Simulation summary

amorphous Ga-Zn oxide (Ga:Zn = 5:1), O atom (neighbours Ga at 1.94 Å (which has 3 O), Zn at 2.01 Å (4 O), Ga at 2.03 Å (4 O), Ga at 2.05 Å (5 O); 2.3 Å from the defect) at an O vacancy (charge 0; the missing O was bonded to 3 Ga; nearest metals Ga at 1.5 Å, Ga at 1.6 Å, Ga at 2.1 Å, Ga at 3.6 Å and Ga at 3.7 Å) | DFT-r2SCAN (remark: not checked against measurements; a learned potential made the glass; with the core hole its sign may differ) | O 1s binding energy shift in the initial-state approximation, relative to the O mean in the pristine film: 0.29 eV | initial-state O 1s core-level binding energy shift relative to the same atom in the defect-free structure: 0.72 eV
amorphous In-Ga mixed oxide with a molar In-to-Ga ratio of 1:2, O atom (bonded to 3 In; 2.59 Å from the defect) at an O vacancy holding one H (charge -1; as H on metal; the missing O was bonded to 2 Ga; nearest metals Ga at 1.4 Å, Ga at 1.7 Å, Ga at 2.6 Å, In at 2.9 Å and In at 3.5 Å) | DFT-r2SCAN (remark: not checked against measurements; a learned potential made the glass; metals trap two of the electrons, and in HSE06 such forms are almost never as stable as charge +1; without the cell's charged background, about 0.2 eV higher per unit of positive charge; with the core hole its sign may differ) | O 1s binding energy shift in the initial-state approximation, relative to the O mean in the pristine film: -0.61 eV | initial-state O 1s core-level binding energy shift relative to the same atom in the defect-free structure: -0.18 eV
a-In–Ga–Zn–O with cation ratio In:Ga:Zn = 2:3:1, O atom (bonded to 2 Ga and 1 Zn; 3.00 Å from the defect) at interstitial H (charge -1; as H on metal; nearest metals Zn at 1.7 Å, Ga at 2.0 Å, In at 2.2 Å, In at 2.3 Å and Zn at 2.9 Å) | DFT-r2SCAN (remark: not checked against measurements; a learned potential made the glass; usually not the lowest form at this charge; without the cell's charged background, about 0.2 eV higher per unit of positive charge; with the core hole its sign may differ) | O 1s binding energy shift in the initial-state approximation, relative to the O mean in the pristine film: -0.05 eV | initial-state O 1s core-level binding energy shift relative to the same atom in the defect-free structure: 0.03 eV
amorphous Ga-Zn mixed oxide with a molar Ga-to-Zn ratio of 1:2, O atom (bonded to 1 Ga and 3 Zn; 2.74 Å from the defect) at an O vacancy holding one H (charge -1; as H on metal; the missing O was bonded to 1 Ga and 3 Zn; nearest metals Ga at 1.8 Å, Zn at 2.1 Å, Zn at 2.2 Å, Zn at 2.8 Å and Zn at 3.2 Å) | DFT-r2SCAN (remark: not checked against measurements; a learned potential made the glass; metals trap two of the electrons, and in HSE06 such forms are almost never as stable as charge +1; without the cell's charged background, about 0.2 eV higher per unit of positive charge; with the core hole its sign may differ) | O 1s binding energy shift in the initial-state approximation, relative to the O mean in the pristine film: 0.24 eV | initial-state O 1s core-level binding energy shift relative to the same atom in the defect-free structure: -0.19 eV
amorphous In-Ga mixed oxide with a molar In-to-Ga ratio of 1:1, O atom (bonded to 1 In and 2 Ga; 2.49 Å from the defect) at an O vacancy holding two H (charge 0; as two H on metals; the missing O was bonded to 3 Ga; nearest metals Ga at 1.6 Å, Ga at 2.1 Å, Ga at 2.4 Å, In at 3.3 Å and Ga at 3.4 Å) | DFT-r2SCAN (remark: not checked against measurements; a learned potential made the glass; includes a lasting rearrangement of the glass; with the core hole its sign may differ) | O 1s binding energy shift in the initial-state approximation, relative to the O mean in the pristine film: 0.17 eV | initial-state O 1s core-level binding energy shift relative to the same atom in the defect-free structure: -0.33 eV
a-In–Ga–Zn–O with cation ratio In:Ga:Zn = 3:2:1, O atom (bonded to 2 In and 1 Ga; 3.11 Å from the defect) at an O vacancy (charge 0; the missing O was bonded to 1 In, 1 Ga and 1 Zn; nearest metals Zn at 1.6 Å, Ga at 1.6 Å, In at 2.2 Å, Ga at 3.2 Å and Ga at 3.7 Å) | DFT-r2SCAN (remark: not checked against measurements; a learned potential made the glass; with the core hole its sign may differ) | O 1s binding energy shift in the initial-state approximation, relative to the O mean in the pristine film: -0.16 eV | initial-state O 1s core-level binding energy shift relative to the same atom in the defect-free structure: -0.13 eV
a-In–Ga–Zn–O with cation ratio In:Ga:Zn = 2:1:3, O atom (bonded to 1 Ga and 3 Zn; 3.08 Å from the defect) at interstitial H (charge +1; as a hydroxyl; nearest metals Zn at 2.3 Å, Zn at 2.5 Å, Zn at 2.5 Å, Zn at 2.6 Å and Ga at 2.8 Å) | DFT-r2SCAN (remark: not checked against measurements; a learned potential made the glass; without the cell's charged background, about 0.2 eV higher per unit of positive charge; with the core hole its sign may differ) | O 1s binding energy shift in the initial-state approximation, relative to the O mean in the pristine film: -0.09 eV | initial-state O 1s core-level binding energy shift relative to the same atom in the defect-free structure: 0.22 eV
amorphous In-Ga mixed oxide with a molar In-to-Ga ratio of 2:1, O atom (bonded to 3 In and 1 Ga; 3.87 Å from the defect) at interstitial H (charge +1; as a hydroxyl; nearest metals In at 2.6 Å, In at 2.8 Å, In at 2.8 Å, Ga at 3.3 Å and In at 3.6 Å) | DFT-r2SCAN (remark: not checked against measurements; a learned potential made the glass; without the cell's charged background, about 0.2 eV higher per unit of positive charge; with the core hole its sign may differ) | O 1s binding energy shift in the initial-state approximation, relative to the O mean in the pristine film: -0.18 eV | initial-state O 1s core-level binding energy shift relative to the same atom in the defect-free structure: -0.14 eV